Computed values

formula & symmetry & system & theory & remark & ⁹¹Zr nuclear quadrupole coupling constant (NQCC) [MHz] \\
\hline
monoclinic ZrO2 & P21/c & interstitial F next to interstitial H, charge -1, spin 1/2, about C1 symmetry, nucleus: Zr with 7 O at 2.06 to 2.23 Å, 3.42 Å from the atom with the most spin & PBEsol on HSE06 geometries & not checked against measurements; this charge is never the stable one & -25.8 \\